Calculated properties

c-In<sub>2</sub>O<sub>3</sub>, Hf<sub>In</sub>–Zn<sub>In</sub> pair, charge +1, spin 1/2, on the In site with 6 O at a mean 2.19 Å and the In site with 6 O at a mean 2.19 Å, about C1 symmetry, nucleus: In with 6 O at 2.12 to 2.34 Å, 4.77 Å from the atom with the most spin; HSE (remark: a lower, rearranged state exists; the isotropic part lacks core polarization); isotropic part of the ¹¹⁵In hyperfine interaction: -145 MHz; ¹¹⁵In dipolar hyperfine coupling T (A∥ = A<sub>iso</sub> + 2T): 2.68 MHz